When Ba2Y2Sn2O [I4/mmm] is calculated with OFR2, the theoretical E_g is 0.0 eV. We ran optB86b-vdW on AgCuInGaSe4 [I-4] and found that its theoretical E_g is 0.0 eV. When ordered Mg0.5Hg0.5SnSb2 [#82] is calculated with AM05, the theoretical E_g is 0.0 eV. We ran TASK on LaY4ScO9 [Cm] and found that its theoretical E_g is 5.1 eV. When GeS2 [P42/nmc] (+3% uniaxial strain along [001]) is calculated with GLLB-SC, the theoretical E_g is 2.5 eV. When unstrained GeS2 (phase not stated) is measured, the band gap is 3.4 eV. When Pb3ZnS4 [#166] is calculated with r²SCAN+SOC (remark: doubtful: the gap is so narrow that the bands may be crossed or inverted), the theoretical E_g is 0.1 eV. When SrPbF6 [#148] (constrained to the BaPbF6 lattice) is calculated with HSE06 hybrid DFT, the theoretical E_g is 5.0 eV. When Li2Se2SbPS2 [#6] is calculated with HSE06 hybrid DFT, the theoretical E_g is 0.0 eV.